DFT results

HfZrN2 [C2/m] by PET-OMAD-S (machine-learned potential) => bulk modulus K 253 GPa
Bi3As5 [R3m], Ge substituting for As (next to 3 Bi), 20% Ge by WC+SOC => calculated HOMO-LUMO gap 0.000 eV
Cd2ZnS2Se [P3m1, #156] by GGA-PBEsol (remark: doubtful: it includes the strain energy of another functional's geometry) => formation enthalpy -0.60 eV per atom
CrMoCN [P3m1, #156], (11-20) surface, 8.4 Å film by GGA-PBE (remark: doubtful) => calculated band gap E_g 0.00 eV
hafnium monocarbide, (001) surface slab, about 9 Å thick, with Nb for the outermost Hf by RPBE => density of states within about 0.2 eV of the Fermi energy 0.202 states/eV per atom
scandium diboride [Cmmm, #65] by GGA-PBEsol => density of states within about 0.4 eV of the Fermi energy 0.294 states/eV per atom, direction-averaged ω_p 5.652 eV, orientation-averaged ρλ product 9.754 10⁻¹⁶ Ω m²
ordered Sn0.25Si0.75 [P3m1, #156], substitutional Ga impurity at the Sn site (Ga_Sn), 1 in 9 by GGA-PBE => substitution energy E_sub -0.36 eV
MnZnPCl [R3m, #160], 2D sheet, 3 layers by PBE+D3(BJ) (remark: not the ground state; doubtful: the k-mesh, or the interpolation on it, may be too coarse) => net spin moment 1.23 μ_B/atom
TiTa3C3 [R3m, #160] by r²SCAN => density of states within about 0.4 eV of the Fermi energy 0.381 states/eV per atom
Hf2CN [P2/m, #10], neutral Hf vacancy (V_Hf) (site 1 of 4), 24-atom cell, from the pure elements by r²SCAN => formation energy E_f 5.10 eV
InGaNAs [R3m, #160], (11-20) surface, 3.8 Å film by DFT-LDA => calculated direct gap E_g,dir 1.873 eV
spinel zinc rhodium oxide, neutral O vacancy (V_O), 56-atom cell, from the pure elements by r²SCAN => formation energy E_f 3.28 eV